Calculated properties

Task: estimate the HSE06-D3(BJ)//r2SCAN+rVV10 result for the reaction O-H* + Hf(MeCp)2Me2 → O-Hf(MeCp)2Me* + CH4 (Hf(MeCp)2Me2 = dimethylbis(methylcyclopentadienyl)hafnium) on amorphous SiO2 with 4.1 OH per nm² (1.45 nm² cell) (remark: r2SCAN+rVV10 missed its lab check on barriers; one patch of a glass that a learned potential made; the slab has a lower form).
Answer: surface reaction barrier starting from the adsorbed state 0.64 eV and transition-state energy relative to the separated reactants -0.59 eV

Task: estimate the RPBE//r2SCAN+rVV10 result for the etch step (*Si)SiF3 → *SiF + SiF2(g) (SiF2 leaving; once the site has reacted with 2 F2) on Si(111), with one F on each top Si atom (1.15 nm² cell) (remark: r2SCAN+rVV10 missed its lab check on barriers; an adsorbed atom starts beneath the surface; the saddle may be that of another motion).
Answer: activation barrier 1.54 eV, E_a,rev (from the adsorbed products) 0.39 eV and effective activation energy E_a,eff (largest uphill climb from any state to a later one, desorption included) 1.68 eV

Task: estimate the r2SCAN+rVV10 result for the reaction benzaldehyde → C7H6O* (in which the surface's Si-N bond parts) on NH₂/NH-terminated amorphous Si₃N₄ (4.3 NH₂/nm², 4.3 NH/nm²) (in-plane cell area 1.16 nm²) (remark: this method missed its lab check on barriers; its edge-sharing tetrahedra may be unusually reactive; one patch of a glass that a learned potential made; the slab has a lower form).
Answer: surface reaction barrier starting from the adsorbed state 1.16 eV and transition-state energy relative to the separated reactants 0.33 eV

Q: What does HSE06-D3(BJ)//r2SCAN+rVV10 with a CCSD(T) cluster correction give for the reaction SiH3CH3(g) → SiH2CH3* + H* (dissociative adsorption; SiH2CH3 goes to the Ge atom and H to the Si atom) at two bonded surface atoms (bare Si and bare Ge) on otherwise H-covered Si(110) (1.25 nm² cell) (remark: r2SCAN+rVV10 missed its lab check on barriers)?
A: The barrier height referenced to the adsorbed state is 0.60 eV, the transition-state energy relative to the separated reactants is 0.09 eV, the reverse reaction barrier is 2.28 eV and the effective energy barrier (largest climb from any state to any later state on the path) is 0.60 eV.